Simulation summary

When ordered HgS₀.₇₅Te₀.₂₅ (R3m) is calculated with Stillinger-Weber (force field), the lowest optical phonon frequency at Γ (imaginary shown as negative) is 31.51 cm^-1.

When AgKSe (P4/nmm) is calculated with DFT (PBEsol), the lowest optical phonon frequency at Γ (imaginary shown as negative) is 43.49 cm^-1.

We ran rVV10 on ZrPtSSe3 (P3m1) (+1.5% biaxial strain in the (0001) plane) and found that its lowest optical phonon frequency at Γ (imaginary shown as negative) is 27.99 cm^-1.

We ran DFT (PBEsol) on Zn₄KP₂As (P4/mmm) and found that its lowest optical phonon frequency at Γ (imaginary shown as negative) is -34.85 cm^-1.

When CaCl2-type PtO₂ (-4.5% strain along [001], no Poisson relaxation) is calculated with r2SCAN meta-GGA, the lowest optical phonon frequency at Γ (imaginary shown as negative) is 182.2 cm^-1.

We ran PET-MAD-S 1.6 (machine-learned potential) on SnCuSc₂ (F4̄3m) and found that its lowest optical phonon frequency at Γ (imaginary shown as negative) is 86.83 cm^-1.

We ran MACE-MPA-0 (machine-learned potential) on VTl2F4 (I4/mmm) (remark: doubtful: it relaxed to a cell whose proportions differ from the given one's by over 8%) and found that its lowest optical phonon frequency at Γ (imaginary shown as negative) is 26.93 cm^-1.

When In₄NAs₂Bi (P3m1) is calculated with PET-MAD-S 1.6 (machine-learned potential), the lowest optical phonon frequency at Γ (imaginary shown as negative) is 24.82 cm^-1.

We ran r2SCAN meta-GGA on Ti₆O (P3̄1m) (uniaxial strain ∥ [0001]: +3.6%) and found that its lowest optical phonon frequency at Γ (imaginary shown as negative) is 145.2 cm^-1.

We ran r2SCAN meta-GGA on CrSbF₆ (R3̄) (with the lattice vectors of MoSbF₆) and found that its lowest optical phonon frequency at Γ (imaginary shown as negative) is 86.15 cm^-1.

We ran sX-LDA on Pt₂TiZrSi₂ (P4̄m2) and found that its lowest optical phonon frequency at Γ (imaginary shown as negative) is 102.9 cm^-1.

We ran r2SCAN meta-GGA on GaO (Imm2) and found that its lowest optical phonon frequency at Γ (imaginary shown as negative) is 138.9 cm^-1.

When Sn2STe (R-3m) (at 2 GPa) is calculated with r²SCAN+rVV10, the lowest optical phonon frequency at Γ (imaginary shown as negative) is -36.47 cm^-1.

We ran r2SCAN meta-GGA on Sc3Sn (P63/mmc) (on the lattice of Ti3Sn) and found that its lowest optical phonon frequency at Γ (imaginary shown as negative) is 70.22 cm^-1.

When Cs4TlI4Cl (I4) (+1.6% uniaxial strain along [100]) is calculated with DFT (PBEsol), the lowest optical phonon frequency at Γ (imaginary shown as negative) is 23.32 cm^-1.

We ran DFT (PBEsol) on CuLa₂Ca (P4mm) and found that its lowest optical phonon frequency at Γ (imaginary shown as negative) is 52.96 cm^-1.